Formula; Space group; System; Method; Remark; Largest spin moment on one atom [μB]
CoCl2; -; 2D sheet, bilayer, parallel stacking, Cl above subsurface Cl; LDA+U; -; 2.641
CrPCl; -; 2D sheet, bilayer, 180° twist, P on top of Cl; HSE; -; 2.880
tetragonal FeRuNbSc; P4mm; -; GGA-PBEsol; doubtful; 0.186
orthorhombic CrTaP2; Imm2; -; GGA-PBEsol; doubtful; 0.000
hexagonal AgCo3; P63/mmc; -; GGA-PBE; -; 1.765
trigonal MnZnSe2; P3m1; -; DFT-LDA; -; 4.784
tetragonal RuTiLaKO6; P4/mmm; (2,2) superlattice; GGA-PBEsol; doubtful; 1.074